{"formula": "GaO4Os", "sg": "P2_1/c, no. 14", "case": "-0.5% (100) biaxial strain", "xc": "DFT-r2SCAN", "longest Os–X distance (X = first-shell neighbor) [Å]": 1.980, "strain along the (100) plane normal [%]": 0.387}